Calculations on a trigonal Bi2NiAu(10-10) slab [No. 164] (15.0 Å thick) with HSE06 yield a work function of 4.20 eV.
With r2SCAN, we obtain for a bismuth substitutional on sulfur (BiS) in a sheet of TiHf2S2Se4 (1/6 substitution) a work function of 5.42 eV.
With r2SCAN, we obtain for a rhombohedral Al5CuCo(11-20) slab [No. 160] (5.6 Å thick) a work function of 4.33 eV.
Calculations on a cubic NiCoAs(110) slab [No. 216] (7.6 Å thick) with WC yield a work function of 4.62 eV.
With PBEsol, we obtain for a monoclinic VZr2Hf2N5(100) slab [No. 12] (13.7 Å thick) a work function of 3.92 eV.
With HSE06, we obtain for a hexagonal IrLaGe(11-20) slab [No. 194] (6.4 Å thick) a work function of 3.45 eV.
With rev-vdW-DF2, we obtain for a (110) film of Ti3WIr2 (about 9 Å thick ({110} on the underlying cubic axes), with Co for the outermost Ir) a work function of 4.32 eV.
Calculations on the (10-11) surface of Mg2LaAs2 [P-3m1] (10.0 Å film) with LDA yield a work function of 4.47 eV.
With LDA, we obtain for a (0001) film of Ti6Bi2N (about 14 Å thick (on the ordered crystal's own axes), with Sb for the outermost Bi) (remark: doubtful) a work function of 4.12 eV.
With PBEsol, we obtain for a trigonal Hf2YN3(11-20) slab [No. 164] (8.1 Å thick) a work function of 3.05 eV.
With PBEsol, we obtain for a (100)-oriented slab of Ga2Rh2Y (~8 Å thick, indexed on the ordered crystal's axes, outermost Ga replaced by Ge) a work function of 4.17 eV.
Calculations on a monoclinic Hf6N5(110) slab [No. 12] (9.1 Å thick) with HSE06 yield a work function of 3.50 eV.
Calculations on a trigonal Cr4Mo2V3(10-10) slab [No. 164] (14.4 Å thick) with HSE06 yield a work function of 4.00 eV.
Calculations on a (001)-oriented slab of Al3Ga2Zr (~12 Å thick, indexed on the ordered crystal's axes) with PBEsol yield a work function of 4.12 eV.
With r2SCAN, we obtain for a (100)-oriented slab of Co3Si (≈8 Å thick, Co → Rh substitution at the outermost Co sites) (remark: doubtful) a work function of 4.76 eV.
With HSE06, we obtain for a tetragonal Ni2PtFe(100) slab [No. 139] (7.3 Å thick) (remark: doubtful: the cells may be in different spin or electronic states, so their differences needn't come from the stated change) a work function of 4.34 eV.
Calculations on a monoclinic In2Ni2Ca(010) slab [No. 12] (7.9 Å thick) with r2SCAN+rVV10 yield a work function of 3.87 eV.
With PBEsol, we obtain for a rhombohedral InKH(11-20) slab [No. 166] (10.2 Å thick) a work function of 2.86 eV.
Calculations on a 2D sheet of MnAsS4 with PBEsol yield a work function of 5.52 eV.
With r2SCAN, we obtain for an orthorhombic GaNiLa2Si2(010) slab [No. 44] (8.4 Å thick) a work function of 3.22 eV.
Calculations on the (11-20) surface of Zr2NiP2 [P63/mmc] (5.6 Å film) with HSE06 yield a work function of 3.96 eV.
Calculations on a tetragonal ZnNiRhV(110) slab [No. 99] (3.8 Å thick) with PBEsol yield a work function of 4.61 eV.
Calculations on a tetragonal AlPt2Mg(100) slab [No. 139] (6.1 Å thick) with vdW-DF-cx yield a work function of 4.21 eV.
Calculations on a tetragonal AlPd2Y3(110) slab [No. 123] (9.8 Å thick) with r2SCAN yield a work function of 3.31 eV.